DFT results

r2SCAN + T-matrix and Boltzmann transport gives interstitial iron in aluminum antimonide (neutral, 2 unpaired electrons, 1e20 defects/cm³) (remark: this method missed its lab check; leaves out scattering by the defect's spin or reorientation) a mean phonon-defect scattering rate from the force-constant change alone (0.5 THz) of 0.018 ns⁻¹, a mean phonon-defect scattering rate from the force-constant change alone (1 THz) of 0.40 ns⁻¹, a mean phonon-defect scattering rate from the force-constant change alone (1.5 THz) of 7.2 ns⁻¹, a mean phonon-defect scattering rate from the force-constant change alone (2 THz) of 28 ns⁻¹ and a mean phonon-defect scattering rate from the force-constant change alone (3 THz) of 25 ns⁻¹.